Formula  Space group  System  Theory  Remark  Result
WMo3Se7Te  P3m1  pressure: 4.5 GPa  HSE06+D3(BJ)  -  calculated Eg 0.67 eV
NbAu3  P4/mmm  -  r2SCAN  -  unit-cell parameter a 2.913 angstrom; length of lattice vector c 8.234 angstrom; calculated density 16.25 g cm⁻³; avg. NN distance rNN 2.887 angstrom
MgCd5Ir4Ag2  I4/mmm  -  PBEsol  -  aggregate compressional wave velocity VP 3.908 km s⁻¹; speed of sound (shear waves, polycrystal) 1.804 km s⁻¹; elastic Debye temperature θD 237.6 K
La2Mn2O3S2  I4/mmm  -  r2SCAN  not the ground state  net magnetization 1.11 μ_B/atom
MgZnGaAl2  I4mm  -  PBEsol  -  electronic density of states near the Fermi level (within about 0.2 eV) 0.230 states/eV per atom; free-carrier plasma energy averaged over all directions 6.755 eV; ab-plane unscreened plasma frequency 7.654 eV; free-carrier plasma energy in the c direction 4.441 eV; bulk resistivity × MFP, directional mean 12.96 10⁻¹⁶ Ω m²; basal-plane ρλ 10.14 10⁻¹⁶ Ω m²
TiNbWAl  I4/mmm  -  optB88-vdW  doubtful: it includes the strain energy of another functional's geometry  formation energy from the elements -0.23 eV per atom
Be4Se3O  P-43m  -  r2SCAN+D4  without LO-TO splitting  highest phonon wavenumber at q = 0 (without LO–TO splitting) 661 cm-1
HfNbC2  R-3m  +1% equibiaxial strain in (11-20)  MGGAC  -  calculated Eg 0.00 eV
LiAlI4  I-4  -  r2SCAN  -  formation energy from the elements -1.17 eV per atom
CdZnHg2SeTe3  Cm  -  WC  doubtful: it includes the strain energy of another functional's geometry  excess enthalpy over a mechanical mixture of R3m CdHg3SeTe3 and R3m CdZn3SeTe3 3.621 meV per atom
V2RhGa  P4/mmm  -  PBEsol  -  c-axis resistivity–mean free path product 9.116 10⁻¹⁶ Ω m²
Os4Al3Si  P4/mmm  -  PBEsol  -  V/N 13.2 A^3/atom
HfPdZn2  F-43m  -  HSE12  -  lowest Γ-point phonon frequency excluding acoustic modes (imaginary reported as negative) 122.4 cm-1
Co2SbAsS2  P21  +3% [001] uniaxial strain, lateral dimensions fixed  r2SCAN  -  E_strain 12.21 meV per atom; uniaxial normal stress (compression negative) 8.080 GPa
Zr4Pd4LiAg3  Imm2  -  r2SCAN+SOC  doubtful: it includes the strain energy of another functional's geometry  formation energy from the elements -0.44 eV per atom
ZnZrRuRh  F-43m  -  WC  -  calculated Eg 0.00 eV